HSE06 gives tetragonal Co5FeZn2 (space group No. 139) a N(E) within ~0.2 eV of E_F of 0.325 states/eV per atom, a spin polarisation of the electronic states near the Fermi level of -31.57 % and a largest atomic spin magnetic moment of 3.171 μB. HSE06 gives the (110) cubic AlAu2 surface (space group No. 225) (t_film = 8.5 Å) (remark: doubtful) a workfunction of 4.7 eV. PBEsol+SOC gives orthorhombic BaCl2EuH2 (space group No. 74) a magnetic moment of 1.2 Bohr magnetons per atom. r2SCAN predicts that a neutral H interstitial in Mn6Ga5 (space group P63/mmc) (44-atom cell, Ga-rich) has an E_f of 0.4 eV. HSE06 gives monoclinic Pb3S5Zn2 (space group No. 12) a calculated E_g (direct) of 1.385 eV. PBEsol gives the (001) monoclinic Cl6HoNa3 surface (space group No. 14) (t_film = 20.1 Å) a largest atomic spin magnetic moment of 3.834 μB. HSEsol gives the (001) surface of BaInSb (space group Pnma) (9.9 Å film) a calculated E_g of 0.0 eV. rVV10 predicts that a two-dimensional (2D) nanosheet of monoclinic S4Se2Sn2Ta (space group No. 8) (1 monolayer) has an energy of cleavage of 0.4 J m-2. r2SCAN gives a manganese-on-silicon substitution in ε-FeSi-type nickel monosilicide (1-in-16 replacement) a substitutional energy of -1.0 eV. PBEsol+DMFT predicts that a neutral manganese antisite on the germanium site (site 3 of 4) in hexagonal GaGe5Mn6Sc (space group No. 187) (39 atoms per supercell) has a maximum dynamically screened moment of a d shell in the paramagnetic state of 3.493 μB and a maximum equal-time d-shell moment of 3.680 μB. TASK gives a gallium-on-tungsten substitution in scheelite-type barium tungstate (1-in-4 replacement) a calculated largest spacing between adjacent energy levels near the Fermi level of 4.250 eV and a calculated ε(lowest unoccupied) − ε(highest occupied) of 0.235 eV. PBEsol predicts that a zirconium-on-lanthanum substitution (site 1 of 2) in orthorhombic Ca3La3Sn4 (space group No. 38) (1-in-9 replacement) has a N(E) within ~0.4 eV of E_F of 0.672 states/eV per atom. AM05 gives the (100) surface of YRh2GaSi (space group P4/nmm) (8.1 Å film) (remark: doubtful: it includes the strain energy of another functional's geometry) an E_surf of 1.7 J m-2. PET-OMAD-S (machine-learned potential) gives a neutral germanium antisite on the silicon site (site 1 of 3) in rhombohedral CGeSi3 (space group No. 166) (40-atom simulation cell, with respect to the elemental phases) an E_f of 0.1 eV. PET-OMat-S (machine-learned potential) predicts that a neutral Ni vacancy (7-fold site) in Ca3Pt2Ni7 (space group R-3m) (36-atom cell, from the pure elements) has an E_f of 1.3 eV. MS-B86bl gives YScIr (space group Pnma) a N(E) within ~0.4 eV of E_F of 0.865 states/eV per atom.